When the etch step (*O)2SiF2 + HF(g) → (*O)SiF3 + *OH (HF breaking the Si-O back bond, with a neighbouring group of the surface as the proton's relay; once the site has reacted with 1 HF) on amorphous SiO2 surface bearing 1.4 free OH groups per square nanometer (Si center, neighbors before reaction F (1.58 Å), F (1.58 Å), O (1.59 Å) and O (1.60 Å), scission of the 1.60 Å bond, 1.45 nm² cell) is calculated with HSE06-D3(BJ)//r2SCAN+rVV10 with a CCSD(T) cluster correction (remark: not checked against measurements; one patch of a glass that a learned potential made; one site of one small amorphous model; the surface is metastable, as it has a lower form), the adsorption energy of the pre-reaction complex (negative if exothermic) is -0.38 eV.